| Formula | Case | Theory | Remark | Total ionization cross section at an incident electron energy of 10 eV [Å²] | Total ionization cross section at an incident electron energy of 12 eV [Å²] | Total ionization cross section at an incident electron energy of 15 eV [Å²] | Total ionization cross section at an incident electron energy of 20 eV [Å²] | Total ionization cross section at an incident electron energy of 30 eV [Å²] | Total ionization cross section at an incident electron energy of 50 eV [Å²] |
|---|---|---|---|---|---|---|---|---|---|
| gaseous S2 | name: disulfur | binary-encounter-Bethe (BEB) theory on Hartree-Fock orbitals with an ωB97M-V threshold | not checked against measurements | 0.106 | 0.589 | 1.60 | 3.37 | 5.52 | 6.96 |